When HfZr2Pd (P4/mmm, tetragonal) is calculated with r2SCAN+SOC, the density of states within about 0.4 eV of the Fermi level is 0.908 states/eV per atom.
We ran r²SCAN on potassium substituting for radium (K_Ra) in RaHfO3 (Pm-3m, cubic) (sublattice concentration 1/8) and found that its substitution energy is 4.28 eV.
When a (0001)-oriented surface of IrCu2 (P-3m1, trigonal) (film thickness 18.8 Å) is calculated with r²SCAN, the surface energy is 1.93 J/m2.
When BaB6 (Pm-3m) is measured, a = 4.28 Å (CaB6 type, X-ray diffraction). When barium hexaboride (BaB6) (Pm-3m, cubic) is calculated with r²SCAN, the lattice constant a is 4.267 Å.
When the (100) surface of Ti4Mo (I4/m) (10.7 Å film) is calculated with MS1, the density of states within about 0.2 eV of the Fermi level is 1.496 states/eV per atom.
When a neutral Pt-on-Pd antisite (site 2 of 2) in Ba8Pt2Pd3 (C2/m) (26-atom cell) is calculated with HISS, the density of states within about 0.4 eV of the Fermi level is 0.451 states/eV per atom.
We ran PBEsol on a (100)-oriented film of TaIr2Ga (t_film ≈ 8 Å, surface ∥ parent {110}_tet, Cd replacing the outermost Ga) and found that its work function is 4.81 eV.
When a (001)-oriented surface of Hf6CuZn5 (Immm, orthorhombic) (film thickness 6.9 Å) is calculated with r2SCAN+SOC (remark: doubtful: it includes the strain energy of another functional's geometry), the surface energy is 1.90 J/m2.
When SrCa2Zn2 (P4/mbm, tetragonal) is calculated with revTPSS, the energy of formation is -0.10 eV/atom.
When the (10-10) surface of Hf5MoN6 (P-62m) (9.2 Å film) is calculated with PBEsol, the work function is 3.95 eV.
We ran rev-vdW-DF2 on In2GaPBi2 (F222, orthorhombic) and found that its density of states within about 0.4 eV of the Fermi level is 0.166 states/eV per atom.
When the (010) surface of Y6CoBr10 (P-1) (8.0 Å film) is calculated with r2SCAN+rVV10, the net moment is 0.06 μB/atom.
When a (001)-oriented surface of LaNiGe2 (Cmcm, orthorhombic) (film thickness 6.3 Å) is calculated with r²SCAN, the surface energy is 1.21 J/m2.
When the (100) surface of YPt2Cu2 (I4/mmm) (5.6 Å film) is calculated with HSE12s, the computed band gap is 0.00 eV.
We ran r2SCAN+D3(BJ) on zinc substituting for bismuth (Zn_Bi) (next to 3 Bi) in Bi3Te2S (P-3m1, trigonal) (5.56% Zn substitution) (remark: doubtful: the moment doesn't fit the electron count, so bands are partly filled on this k-mesh) and found that its net spin moment of the cell is 0.556 μB and its largest spin moment on one atom is 0.053 μB.
We ran SOGGA on titanium substituting for scandium (Ti_Sc) in YSc2InN (P2/m, monoclinic) (sublattice concentration 1/12) and found that its density of states within about 0.4 eV of the Fermi level is 0.530 states/eV per atom.
When aluminum substituting for silicon (Al_Si) (next to 6 Co, 1 Mo and 6 Si) in MoCo3Si4 (R3, rhombohedral) (sublattice concentration 1/16) is calculated with PBEsol, the density of states within about 0.4 eV of the Fermi level is 0.760 states/eV per atom.
When a (11-20)-oriented surface of Pt3Ni4 (R3m, rhombohedral) (film thickness 5.3 Å) is calculated with r²SCAN, the mean distance to the nearest neighbour is 2.459 Å, the distance between the film's outermost nuclei is 4.074 Å and the shortest distance between two atoms is 2.348 Å.
When aluminum substituting for tellurium (Al_Te) in Cu3TeS3F (R3m, rhombohedral) (sublattice concentration 1/4) is calculated with r2SCAN+SOC, the substitution energy is -3.87 eV.
We ran LAK on phosphorus substituting for oxygen (P_O) (site 4 of 4) in BaH2O7Cl2 (C2/c, monoclinic) (sublattice concentration 1/14) and found that its computed gap between filled and empty levels is 1.500 eV.
We ran SG4 on a neutral gallium interstitial (Ga_i) in Ca2ZnGa6 (C2/m, monoclinic) (36-atom cell, chemical potentials of the pure elements) (remark: doubtful: it includes the strain energy of another functional's geometry) and found that its defect formation energy is 1.24 eV.
When a (110)-oriented surface of CsKSiH6 (F-43m, cubic) (film thickness 11.4 Å) is calculated with HISS+SOC, the ionization energy is 5.25 eV.
When a (101)-oriented surface of Nb5Se4 (I4/m, tetragonal) (film thickness 6.4 Å) is calculated with HSEsol (remark: doubtful: it includes the strain energy of another functional's geometry), the surface energy is 1.47 J/m2.
When Au7Ag5 (C2/m) is calculated with HSE06, the density of states within about 0.4 eV of the Fermi level is 0.229 states/eV per atom.